Computed values

* V2Mn4Si5 in Ibam, double counting: fixed, kelvin: 600: PBEsol+DMFT at 600 K with a fixed double counting magnetic-ion contribution to the states at the poorer edge of the DMFT gap (0 if there is no gap or a wide band sets it) 0.00 %
* Mn3TiO6 in P31m, no. 157: r2SCAN+U, by a search for non-collinear orders total magnetic moment allowing for noncollinear order 1.81 μB per formula unit
* Dy2MgS4 in C2/m, no. 12: r²SCAN bulk modulus B 74 GPa
* Co3Ni4Cu in R-3m: r²SCAN volume 10.7 Å3/atom
* PtSi2P4 in P3: r2SCAN+rVV10 magnetic moment per atom 0.00 μ_B/atom
* Ba4Mn2Hf2O11 in P42/mmc, no. 131, (2 1 1) facet: r²SCAN γ_surf 1.19 J/m^2
* CuNi4Se5 in I4/mmm, no. 139: r2SCAN+rVV10 magnetic moment per atom 0.00 μ_B/atom
* Li2Zn6FeGaO8(CO3)2 in Pc, no. 7: r2SCAN+U calculated density 4.50 g/cm3, E_compound − E_competing phases 48 meV atom⁻¹